Simulation summary

Formula	Case	Method	Remark	Bulk energy of the parent phase with respect to monoclinic P21/c bulk [meV per cation]
freestanding polar orthorhombic (Pmn2_1) HfO2 (101) slab with 6 cation layers	indexing cell: 3.4 × 5.1 × 3.8 Å, surfaces: bare, face naming: by as-cut polarization	r²SCAN on r²SCAN+rVV10 geometries	not checked against measurements	125.0
vacuum-separated Hf0.5Zr0.5O2 (100) slab containing 8 cation planes and constructed from the tetragonal structure (space group P42/nmc)	indexing cell: 3.6 × 3.6 × 5.2 Å, cation order: alternating Hf/Zr planes, H2O coverage: 1 per 37 Å² cell on each face	LDA on r²SCAN+rVV10 geometries	not checked against measurements	84.5
slab model of the orthorhombic Pca21 ZrO2 (001) surface (free-standing, 6 cation layers)	bulk polarization along c, 1×2 supercell, F⁻ bound to the positive termination and F in place of O on the negative one, 3 of each per 53 Å² cell	one-shot HSE06 on r²SCAN+rVV10 orbitals and geometries	not checked against measurements	62.4